DFT results

H interstitial in amorphous Ga-Zn-O (Ga:Zn = 1:1) (N = 162 atoms, sample 7, EF − E_CBM = 0, with respect to ½H₂) was studied in r2SCAN meta-GGA (remark: a learned potential made the glass; not checked against measurements; includes a lasting rearrangement of the glass), where its formation energy at the most stable site (charge -1, as a hydroxyl beside two trapped electrons) equals 0.61 eV.
H at an interstitial site in amorphous In-Sn-Zn oxide (In:Sn:Zn = 1:1:1 at. ratio) (N = 150 atoms, sample 5, EF − E_CBM = 0, with respect to ½H₂) was studied in r2SCAN meta-GGA (remark: a learned potential made the glass; not checked against measurements; the trap may ionise in a larger cell), where its formation energy at the most stable site (charge -1, as a hydroxyl beside two trapped electrons) equals 0.00 eV.
H interstitial in amorphous In-Ge-O (In:Ge = 5:1) (N = 155 atoms, sample 5, EF − E_CBM = 0, with respect to ½H₂) was studied in DD-PBE0 (remark: a learned potential made the glass; not checked against measurements), where its formation energy at the most stable site (charge +1) equals -1.13 eV and its formation energy at the most stable site (charge -1, counting only the hydride at -1) equals 0.54 eV.